{"formula": "N dopant at a twin boundary on the (21-31) plane of hcp ruthenium", "case": "1.07 solute atoms/nm²", "xc": "r²SCAN", "remark": "this method missed its lab check", "most negative segregation energy among the sites, from the most stable site in bulk Ru (negative = attractive) [eV]": -1.70}